Computed values

Ca2Ir4AlSi3 in P-4m2 | r²SCAN | unscreened plasma energy of free electrons: 4.08 eV | least unscreened plasma energy over polarisations: 3.24 eV | lowest plasmon: 18.91 eV | plasmonic quality −ε1/ε2 at 633 nm: 0.17 | sunlight absorbed by an opaque piece: 42 % | daylight through a 10 nm film: 30 %
Pd4Y3Ge4 in Immm | r²SCAN | unscreened plasma energy of free electrons: 3.03 eV | least unscreened plasma energy over polarisations: 2.69 eV | lowest plasmon: 15.16 eV | sunlight absorbed by an opaque piece: 52 % | daylight through a 10 nm film: 28 % | width of hyperbolic range: 0.00 eV
InPt12Mg3 in P4/mmm | r²SCAN | unscreened plasma energy of free electrons: 5.08 eV | least unscreened plasma energy over polarisations: 4.36 eV | lowest plasmon: 19.74 eV | plasmonic quality −ε1/ε2 at 633 nm: 0.08 | sunlight absorbed by an opaque piece: 32 % | daylight through a 10 nm film: 14 %
PuRuAsH2 in Cmcm | r²SCAN | unscreened plasma energy of free electrons: 2.55 eV | least unscreened plasma energy over polarisations: 1.33 eV | lowest plasmon: 18.25 eV | sunlight absorbed by an opaque piece: 51 % | daylight through a 10 nm film: 32 % | width of hyperbolic range: 0.00 eV
SnGa12In3 in P4/mmm | r²SCAN | unscreened plasma energy of free electrons: 8.80 eV | least unscreened plasma energy over polarisations: 6.96 eV | lowest plasmon: 12.94 eV | plasmonic quality −ε1/ε2 at 633 nm: 2.0 | sunlight absorbed by an opaque piece: 10 % | daylight through a 10 nm film: 9 %
InMgScY in F-43m | r²SCAN | unscreened plasma energy of free electrons: 2.70 eV | lowest plasmon: 12.42 eV | plasmonic quality −ε1/ε2 at 633 nm: 0.07 | sunlight absorbed by an opaque piece: 45 % | daylight through a 10 nm film: 25 % | mean interband ε2 from 800 to 2500 nm: 29
La4Sb2PSe in P2/m | r2SCAN+rVV10 | unscreened plasma energy of free electrons: 3.12 eV | lowest plasmon: 0.90 eV | width of clear window above plasmon: 0.17 eV | sunlight absorbed by an opaque piece: 65 % | daylight through a 10 nm film: 47 % | width of hyperbolic range: 0.00 eV
AlCuY in P-62m | r²SCAN | unscreened plasma energy of free electrons: 3.85 eV | least unscreened plasma energy over polarisations: 3.55 eV | lowest plasmon: 14.04 eV | plasmonic quality −ε1/ε2 at 633 nm: 0.04 | sunlight absorbed by an opaque piece: 43 % | daylight through a 10 nm film: 26 %
RbNa2Ge17 in Fd-3m | r²SCAN | unscreened plasma energy of free electrons: 2.77 eV | lowest plasmon: 1.36 eV | width of clear window above plasmon: 0.00 eV | sunlight absorbed by an opaque piece: 56 % | daylight through a 10 nm film: 38 % | mean interband ε2 from 800 to 2500 nm: 12
GaCo4Ti in F-43m | r²SCAN | unscreened plasma energy of free electrons: 3.59 eV | lowest plasmon: 15.77 eV | plasmonic quality −ε1/ε2 at 633 nm: 0.14 | sunlight absorbed by an opaque piece: 37 % | daylight through a 10 nm film: 18 % | mean interband ε2 from 800 to 2500 nm: 52
MoW2V in F-43m | r²SCAN | unscreened plasma energy of free electrons: 7.13 eV | lowest plasmon: 10.95 eV | plasmonic quality −ε1/ε2 at 633 nm: 0.06 | sunlight absorbed by an opaque piece: 36 % | daylight through a 10 nm film: 18 % | mean interband ε2 from 800 to 2500 nm: 33
In6Au2Sr in P4/mmm | r²SCAN | unscreened plasma energy of free electrons: 6.42 eV | least unscreened plasma energy over polarisations: 4.28 eV | lowest plasmon: 11.31 eV | plasmonic quality −ε1/ε2 at 633 nm: 1.4 | sunlight absorbed by an opaque piece: 18 % | daylight through a 10 nm film: 18 %
Ga4Ir2ZrSc in Amm2 | r²SCAN | unscreened plasma energy of free electrons: 4.09 eV | least unscreened plasma energy over polarisations: 3.08 eV | lowest plasmon: 17.86 eV | plasmonic quality −ε1/ε2 at 633 nm: 0.12 | sunlight absorbed by an opaque piece: 43 % | daylight through a 10 nm film: 28 %
InTi4C2Te in P-6m2 | r²SCAN | unscreened plasma energy of free electrons: 2.91 eV | least unscreened plasma energy over polarisations: 1.64 eV | lowest plasmon: 16.49 eV | sunlight absorbed by an opaque piece: 47 % | daylight through a 10 nm film: 29 % | width of hyperbolic range: 0.00 eV
RhFe5 in Cmmm | r²SCAN | unscreened plasma energy of free electrons: 5.08 eV | least unscreened plasma energy over polarisations: 4.34 eV | lowest plasmon: 8.91 eV | plasmonic quality −ε1/ε2 at 633 nm: 0.17 | sunlight absorbed by an opaque piece: 37 % | daylight through a 10 nm film: 22 %
Sn2Ni5Y in Immm | r²SCAN | unscreened plasma energy of free electrons: 3.73 eV | least unscreened plasma energy over polarisations: 3.61 eV | lowest plasmon: 14.38 eV | plasmonic quality −ε1/ε2 at 633 nm: 0.42 | sunlight absorbed by an opaque piece: 38 % | daylight through a 10 nm film: 36 %